Compound  Symmetry  Case  Theory  Remark  Result
Al2SeS  P-6m2  neutral Al vacancy (next to 1 Al and 3 S), under +1.5% of biaxial strain in the (0001) plane (on the ordered crystal's own axes), 32-atom cell  SCAN  doubtful  net spin moment of the cell 1 μB
2H-SiC  P6_3mc, #186  neutral missing C atom (VC), (0001)-oriented, in-plane biaxial strain of +1.5%, supercell size 36 atoms  DFT-PBE  doubtful  net spin moment of the cell 0.222 μB; largest spin moment on one atom 0.017 μB